Calculated properties

bare (110) face of tungsten, (diisopropylamino)silane adsorbed on a full inhibitor layer of butanethiol (bound by BuSH → C4H9S* + ½ H2; 6.1 per nm²), less one molecule per cell,, 1.48 nm² cell | rev-vdW-DF2//r2SCAN+rVV10 (remark: not checked against measurements; the reference layer relaxed to a lower form) | molecular adsorption energy (negative if bound): -0.46 eV
clean TiN(100) surface, H2 adsorbed on a full inhibitor layer of methanesulfonic acid (bound by MeSO3H → CH3SO3* + ½ H2; 5.6 per nm²), 1.78 nm² cell | r2SCAN+rVV10 (remark: this method missed its lab check on layers' densities and losses) | molecular adsorption energy (negative if bound): -0.05 eV
amorphous HfO2 with 6.7 OH per nm², MoCl5 adsorbed on a full inhibitor layer of butanethiol (bound by BuSH + OH* → C4H9S* + H2O; 3.3 per nm²), less one molecule per cell,, 1.19 nm² cell | r2SCAN+rVV10 (remark: not checked against measurements; includes a rearrangement of the surface; one patch of a glass that a learned potential made) | molecular adsorption energy (negative if bound): -1.68 eV
bare (0001) face of ruthenium, tricarbonyl(trimethylenemethane)ruthenium adsorbed on a full inhibitor layer of diethyl disulfide (bound by Et2S2 → 2 C2H5S*; 2.5 per nm²), 1.57 nm² cell | optB88-vdW//r2SCAN+rVV10 (remark: not checked against measurements) | molecular adsorption energy (negative if bound): -0.51 eV